Calculations on YScPd4Sn2 in R-3m with PET-OMAD-S (machine-learned potential) yield a V/N of 18.0 A^3/atom. Calculations on SrSnTeO6 in P312 with DFT (r2SCAN) yield a V/N of 14.6 A^3/atom. With PET-OMAD-S+D3(BJ) (machine-learned potential), we obtain for HfPtS3Se in Pm (remark: doubtful: it relaxed to a cell whose proportions differ from the given one's by over 8%) a V/N of 19.0 A^3/atom. Calculations on MnP-type MoAs with DFT (PBEsol) yield a V/N of 15.9 A^3/atom.